PbGa8Ti7O28 (No. 1) by HSE => calculated bandgap 4.12 eV
chalcopyrite InAlAs2 by G0W0 with spin-orbit coupling => calculated bandgap 1.65 eV